Simulation summary

RPBE//rev-vdW-DF2 predicts that the surface reaction SiOC(CH3)(CHC(CH3)(O))(ads) → acac(ads) + Si(ads) on Mo(110) (acac: acetylacetonate) (remark: not checked against measurements) has an energy change of the surface reaction, each species adsorbed on its own of -1.22 eV.
r2SCAN+rVV10 gives (1,5-cyclooctadiene)(ethylcyclopentadienyl)iridium adsorbed on bare Ir(111) (coverage 0.63 per nm², intact) a shortest bond from adsorbate H to surface Ir of 2.08 Å, a largest change in d(C–H) from the free to the adsorbed molecule of 0.044 Å and a largest change in d(Ir–C) from the free to the adsorbed molecule of 0.023 Å.